{"formula": "gadolinium rhodium antimonide GdRhSb", "sg": "Pnma, no. 62", "xc": "r2SCAN", "computed electronic band gap [eV]": 0.00}
{"formula": "Hg3Re2O8S2", "sg": "I213, no. 199", "xc": "HSE06", "computed electronic band gap [eV]": 4.36}